SevenNet-0 (machine-learned potential) predicts that CsLiTiF6 in P312 has a C44 of 10.82 GPa, a ν_VRH of 0.309, a longitudinal wave velocity of the polycrystalline aggregate of 3.500 km s⁻¹, a polycrystalline transverse sound velocity of 1.840 km s⁻¹ and an elastic Debye temperature θD of 234.1 K.
PET-OMAD-S (machine-learned potential) predicts that Ga3Al5As4P4 in R3m has a C44 of 34.87 GPa, a ν_VRH of 0.272, a Vickers hardness (empirical model) of 6.004 GPa, a longitudinal wave velocity of the polycrystalline aggregate of 5.855 km s⁻¹, a polycrystalline transverse sound velocity of 3.279 km s⁻¹ and an elastic Debye temperature θD of 390.5 K.
MACE-MPA-0 (machine-learned potential) gives Ba10SrLa in I4/mmm a C44 of 10.27 GPa, a ν_VRH of 0.314, a longitudinal wave velocity of the polycrystalline aggregate of 2.324 km s⁻¹, a polycrystalline transverse sound velocity of 1.211 km s⁻¹ and an elastic Debye temperature θD of 103.9 K.
PET-OMat-S (machine-learned potential) gives MoPt2Cu in P4/mmm a C44 of 109.9 GPa, a ν_VRH of 0.303, a longitudinal wave velocity of the polycrystalline aggregate of 4.614 km s⁻¹, a polycrystalline transverse sound velocity of 2.453 km s⁻¹ and an elastic Debye temperature θD of 334.1 K.
PET-OMat-S (machine-learned potential) gives SrPdCd4 in P-6m2 a C44 of 22.15 GPa, a ν_VRH of 0.322, a longitudinal wave velocity of the polycrystalline aggregate of 3.277 km s⁻¹, a polycrystalline transverse sound velocity of 1.679 km s⁻¹ and an elastic Debye temperature θD of 193.1 K.
PET-OMat-S (machine-learned potential) gives TiSiC2 in P63mc a C44 of 57.61 GPa, a ν_VRH of 0.307, a longitudinal wave velocity of the polycrystalline aggregate of 9.053 km s⁻¹, a polycrystalline transverse sound velocity of 4.781 km s⁻¹ and an elastic Debye temperature θD of 697.0 K.
PBEsol gives MgLa2Al in Fm-3m a C44 of 43.22 GPa, a ν_VRH of 0.251, a longitudinal wave velocity of the polycrystalline aggregate of 4.020 km s⁻¹, a polycrystalline transverse sound velocity of 2.317 km s⁻¹ and an elastic Debye temperature θD of 252.9 K.
r²SCAN predicts that Ti2MoPt in Fm-3m has a C44 of 78.30 GPa, a ν_VRH of 0.300, a longitudinal wave velocity of the polycrystalline aggregate of 5.676 km s⁻¹, a polycrystalline transverse sound velocity of 3.035 km s⁻¹ and an elastic Debye temperature θD of 406.1 K.
PET-OMat-S (machine-learned potential) predicts that ZrVRu2 in P4/mmm has a C44 of 46.72 GPa, a ν_VRH of 0.368, a longitudinal wave velocity of the polycrystalline aggregate of 5.454 km s⁻¹, a polycrystalline transverse sound velocity of 2.496 km s⁻¹ and an elastic Debye temperature θD of 335.3 K.
MACE-MPA-0 (machine-learned potential) predicts that Hg2SSe in I-42d has a C44 of 21.62 GPa, a ν_VRH of 0.361, a longitudinal wave velocity of the polycrystalline aggregate of 2.891 km s⁻¹, a polycrystalline transverse sound velocity of 1.350 km s⁻¹ and an elastic Debye temperature θD of 147.2 K.
PET-OMat-S (machine-learned potential) predicts that K2CoO2F in P-3m1 has a C44 of 45.54 GPa, a ν_VRH of 0.201, a longitudinal wave velocity of the polycrystalline aggregate of 5.618 km s⁻¹, a polycrystalline transverse sound velocity of 3.438 km s⁻¹ and an elastic Debye temperature θD of 476.3 K.
PET-OMat-S (machine-learned potential) gives Mg2Pd3Sb in P-3m1 a C44 of 26.05 GPa, a ν_VRH of 0.366, a longitudinal wave velocity of the polycrystalline aggregate of 4.210 km s⁻¹, a polycrystalline transverse sound velocity of 1.932 km s⁻¹ and an elastic Debye temperature θD of 252.0 K.
optPBE-vdW gives RbKAg2Se2 in P-3m1 a C44 of 13.49 GPa, a ν_VRH of 0.258, a longitudinal wave velocity of the polycrystalline aggregate of 3.267 km s⁻¹, a polycrystalline transverse sound velocity of 1.866 km s⁻¹ and an elastic Debye temperature θD of 200.0 K.
MACE-MPA-0 (machine-learned potential) gives Ba3SiSe4O in R3m a C44 of 14.37 GPa, a frequency of the highest optical mode at Γ in the computed cell of 838.2 cm^-1, a ν_VRH of 0.302, a longitudinal wave velocity of the polycrystalline aggregate of 3.426 km s⁻¹, a polycrystalline transverse sound velocity of 1.825 km s⁻¹ and an elastic Debye temperature θD of 192.2 K.
PBEsol gives IrPdCuAl in F-43m a C44 of 124.2 GPa, a ν_VRH of 0.337, a longitudinal wave velocity of the polycrystalline aggregate of 5.138 km s⁻¹, a polycrystalline transverse sound velocity of 2.546 km s⁻¹ and an elastic Debye temperature θD of 360.0 K.
GFN1-xTB (tight binding) predicts that Ga5P4Sb in I-4m2 has a C44 of 39.71 GPa, a ν_VRH of 0.286, a Vickers hardness (empirical model) of 4.991 GPa, a longitudinal wave velocity of the polycrystalline aggregate of 5.148 km s⁻¹, a polycrystalline transverse sound velocity of 2.817 km s⁻¹ and an elastic Debye temperature θD of 325.6 K.